Calculated properties

r2SCAN+SOC gives CrMo3Ru2 (space group R-3m) (+1.2% biaxial strain in the (11-20) plane) an average volume per atom of 14.8 Å^3/atom.